Crystal, Case, Theory, Remark, Piezoelectric constant d33 [pm/V], Piezoelectric constant d31 [pm/V], Piezoelectric constant d15 [pm/V], "Piezoelectric constant d33,f of a clamped film (along c) [pm/V]"
wurtzite AlN containing 41.7 at.% gadolinium relative to total cations, "cell and ions relaxed to zero stress, one Al28Gd20N48 SQS cell, single ferroelectric domain", LDA, the same calculation in r2SCAN+rVV10 missed its lab check, 22.5, -10.3, -7.8, 10.04